DFT results

[DFT-LDA] hexagonal NpAlGa [P6/mmm, No. 191], P6/mmm ordering, 20% unlike pairs: magnetic moment per atom = 0.64 μB/atom